Task: estimate the HSE06+SOC result for n-type carriers in thorium(IV) silicate [P2₁/c] (remark: The electrons are so heavy that they may hop rather than move in bands, which the calculation assumes).
Answer: Seebeck coefficient α for a doping density of 1e+18/cm³ at 600 K -820 μV/K, Seebeck coefficient α for a doping density of 1e+19/cm³ at 600 K -622 μV/K, Seebeck coefficient α for a doping density of 1e+20/cm³ at 600 K -424 μV/K and Seebeck coefficient α for a doping density of 1e+21/cm³ at 600 K -226 μV/K

Task: estimate the HSE06+SOC result for free holes in Ag₂HgSnSe₂S₂ [Fmm2].
Answer: Seebeck coefficient α for a doping density of 1e+18/cm³ at 600 K 590 μV/K, Seebeck coefficient α for a doping density of 1e+19/cm³ at 600 K 408 μV/K, Seebeck coefficient α for a doping density of 1e+20/cm³ at 600 K 232 μV/K and Seebeck coefficient α for a doping density of 1e+21/cm³ at 600 K 122 μV/K

Task: estimate the HSE06+SOC result for n-type carriers in AlSnSe [R3̄m].
Answer: Seebeck coefficient α for a doping density of 1e+18/cm³ at 600 K -19 μV/K

Task: estimate the r2SCAN+SOC result for electrons in AgCuZrTe3 [C2/m] (remark: The undoped crystal's own electrons and holes change the coefficient by 10 μV/K or more up to 10¹⁸ per cm³ at 300 K, up to 10¹⁹ at 600 K and up to 10²⁰ at 900 K, and the second set's often at heavier doping and lower temperature too. Those values, of which some even have their sign reversed, hang on the gap, and on giving electrons and holes the same relaxation time. r2SCAN usually makes a gap too narrow. HSE06 gives these bands a gap of 0.54 eV).
Answer: Seebeck coefficient α for a doping density of 1e+18/cm³ at 600 K 8 μV/K

Q: What does r2SCAN+SOC give for free holes in Sr₂Pd₃P₃ [Immm] (remark: The undoped crystal's own electrons and holes change the coefficient by 10 μV/K or more up to 10²¹ per cm³ at 300 K, up to 10²¹ at 600 K and up to 10²¹ at 900 K, and the second set's often at heavier doping and lower temperature too. Those values, of which some even have their sign reversed, hang on the overlap, and on giving electrons and holes the same relaxation time. r2SCAN can close a real gap)?
A: The Seebeck coefficient α for a doping density of 1e+18/cm³ at 600 K is -1 μV/K and the Seebeck coefficient α for a doping density of 1e+20/cm³ at 600 K is 0 μV/K.

Q: What does HSE06+SOC give for free holes in Mg₆PdO₈ [Fm3̄m] (remark: The holes are so heavy that they may hop rather than move in bands, which the calculation assumes)?
A: The Seebeck coefficient α for a doping density of 1e+18/cm³ at 600 K is 905 μV/K, the Seebeck coefficient α for a doping density of 1e+19/cm³ at 600 K is 707 μV/K, the Seebeck coefficient α for a doping density of 1e+20/cm³ at 600 K is 509 μV/K and the Seebeck coefficient α for a doping density of 1e+21/cm³ at 600 K is 314 μV/K.

Q: What does HSE06+SOC give for free holes in LaAuSb₂ [P4/nmm]?
A: The Seebeck coefficient α for a doping density of 1e+18/cm³ at 600 K is -21 μV/K, the Seebeck coefficient α for a doping density of 1e+19/cm³ at 600 K is -21 μV/K and the Seebeck coefficient α for a doping density of 1e+20/cm³ at 600 K is -23 μV/K.

Task: estimate the r2SCAN+SOC result for n-type carriers in TlHg₅Cl₁₁ [C2/m].
Answer: Seebeck coefficient α for a doping density of 1e+21/cm³ at 600 K -40 μV/K

Q: What does HSE06+SOC give for free holes in KAuSe₂ [P4/mbm]?
A: The Seebeck coefficient α for a doping density of 1e+18/cm³ at 600 K is 691 μV/K, the Seebeck coefficient α for a doping density of 1e+19/cm³ at 600 K is 493 μV/K, the Seebeck coefficient α for a doping density of 1e+20/cm³ at 600 K is 299 μV/K and the Seebeck coefficient α for a doping density of 1e+21/cm³ at 600 K is 144 μV/K.

Task: estimate the r2SCAN+SOC result for n-type carriers in strontium pyrosulfate [P1̄].
Answer: Seebeck coefficient α for a doping density of 1e+21/cm³ at 600 K -34 μV/K

Q: What does HSE06+SOC give for holes in Ca2Sn3O8 [C2/m] (remark: The holes are so heavy that they may hop rather than move in bands, which the calculation assumes)?
A: The Seebeck coefficient α for a doping density of 1e+18/cm³ at 600 K is 838 μV/K, the Seebeck coefficient α for a doping density of 1e+19/cm³ at 600 K is 640 μV/K, the Seebeck coefficient α for a doping density of 1e+20/cm³ at 600 K is 441 μV/K and the Seebeck coefficient α for a doping density of 1e+21/cm³ at 600 K is 242 μV/K.

Q: What does HSE06+SOC give for free holes in YInF₆ [Fm3̄m]?
A: The Seebeck coefficient α for a doping density of 1e+18/cm³ at 600 K is 885 μV/K, the Seebeck coefficient α for a doping density of 1e+19/cm³ at 600 K is 686 μV/K, the Seebeck coefficient α for a doping density of 1e+20/cm³ at 600 K is 488 μV/K and the Seebeck coefficient α for a doping density of 1e+21/cm³ at 600 K is 290 μV/K.

Task: estimate the HSE06+SOC result for holes in 57R-SiC [R3m].
Answer: Seebeck coefficient α for a doping density of 1e+18/cm³ at 600 K 700 μV/K, Seebeck coefficient α for a doping density of 1e+19/cm³ at 600 K 501 μV/K, Seebeck coefficient α for a doping density of 1e+20/cm³ at 600 K 305 μV/K and Seebeck coefficient α for a doping density of 1e+21/cm³ at 600 K 123 μV/K

Q: What does r2SCAN+SOC give for n-type carriers in BaCuAs [P6₃/mmc] (remark: The undoped crystal's own electrons and holes change the coefficient by 10 μV/K or more up to 10²⁰ per cm³ at 300 K, up to 10²⁰ at 600 K and up to 10²¹ at 900 K, and the second set's often at heavier doping and lower temperature too. Those values, of which some even have their sign reversed, hang on the overlap, and on giving electrons and holes the same relaxation time. r2SCAN can close a real gap. HSE06 gives these bands a gap of 0.10 eV)?
A: The Seebeck coefficient α for a doping density of 1e+18/cm³ at 600 K is 4 μV/K.

Q: What does HSE06+SOC give for free holes in zinc monosulfide [P3m1]?
A: The Seebeck coefficient α for a doping density of 1e+18/cm³ at 600 K is 657 μV/K, the Seebeck coefficient α for a doping density of 1e+19/cm³ at 600 K is 460 μV/K, the Seebeck coefficient α for a doping density of 1e+20/cm³ at 600 K is 269 μV/K and the Seebeck coefficient α for a doping density of 1e+21/cm³ at 600 K is 112 μV/K.

Task: estimate the r2SCAN+SOC result for n-type carriers in La₃CuSiSe₇ [P6₃].
Answer: Seebeck coefficient α for a doping density of 1e+21/cm³ at 600 K -39 μV/K